Simulation summary

Formula  Theory  Remark  Enthalpy change of the reaction at 298 K [kJ/mol]
ligand-exchange pathway from SnCl4 + SiH2Cl2 to SnHCl3 + SiHCl3 in the gas phase  r2SCAN-D4//ωB97X-D3(BJ)  not checked against measurements  -25.5